Formula; Symmetry; Theory; Remark; Excess enthalpy over a mechanical mixture of Fddd TiSi2 and Fddd TiGe2 [meV per atom]
TiSiGe; Fdd2; AM05; doubtful: it includes the strain energy of another functional's geometry; 23.68
ordered TiSi0.5Ge1.5; C2; PET-MAD-S 1.6 (machine-learned potential); -; 18.12